Computed values

SnGe3Si (space group #1) was studied in OFR2, where its average DOS within approximately ±0.4 eV of the Fermi level equals 0.057 states/eV per atom.

GaBiS2 (space group #2) was studied in GGA-PBEsol (remark: doubtful), where its average DOS within approximately ±0.4 eV of the Fermi level equals 0.126 states/eV per atom.

A neutral palladium monovacancy (next to 10 Pd and 2 Ta) in TaPd7 (space group #12) (32-atom cell) was studied in r2SCAN+SOC, where its average DOS within approximately ±0.4 eV of the Fermi level equals 0.532 states/eV per atom.

Cobalt incorporated on the platinum sublattice in Fe5Pt2PdNi2 (space group #123) (25% Co) was studied in r2SCAN meta-GGA, where its average DOS within approximately ±0.4 eV of the Fermi level equals 0.708 states/eV per atom, its spin polarization around the Fermi energy equals -61.32 %, its total spin moment per cell equals 36.89 μB and its largest on-site spin moment equals 3.179 μB.

Nb4BSi (space group #124) was studied in optB88-vdW, where its average DOS within approximately ±0.4 eV of the Fermi level equals 0.517 states/eV per atom.

Within r2SCAN meta-GGA, hafnium incorporated on the scandium sublattice (12-fold site) in Sc6ZnSb2 (space group #189) (8.33% Hf) is found to have an average DOS within approximately ±0.4 eV of the Fermi level of 1.133 states/eV per atom.

Within r2SCAN+D4, BaGaP2O8 (space group #12) (remark: doubtful: the average over energy may be far from the value at the Fermi level itself, and can even change the other way) is found to have an average DOS within approximately ±0.4 eV of the Fermi level of 0.685 states/eV per atom.

Within r2SCAN+rVV10, Pd12NiSn3 (space group #123) is found to have an average DOS within approximately ±0.4 eV of the Fermi level of 0.794 states/eV per atom.

Within mBEEF, arsenic incorporated on the aluminum sublattice in B2 CoAl (space group #221) (1 in 16) is found to have an average DOS within approximately ±0.4 eV of the Fermi level of 0.390 states/eV per atom, a spin polarization around the Fermi energy of 54.41 %, a total spin moment per cell of 5.138 μB and a largest on-site spin moment of 0.443 μB.

Within HSE06 hybrid DFT, the neutral arsenic self-interstitial in AuAsTe (space group #2) (30-atom cell) is found to have an average DOS within approximately ±0.4 eV of the Fermi level of 0.285 states/eV per atom.

Within HSE06 hybrid DFT, tungsten incorporated on the iridium sublattice in A15 Cr3Ir (1 in 8) is found to have an average DOS within approximately ±0.4 eV of the Fermi level of 0.869 states/eV per atom.

Within GGA-PBEsol, Mo substituting for Hf in Hf2S (space group P-3m1) (1 in 18) is found to have an average DOS within approximately ±0.4 eV of the Fermi level of 0.418 states/eV per atom.